formula	symmetry	functional	energy of mixing from Ca6SSe3Te2 and Sr6SSe3Te2 in the C2/m structure [meV/atom]
Sr4Ca2SSe3Te2	C2/m, #12	HSE06 hybrid DFT	28.33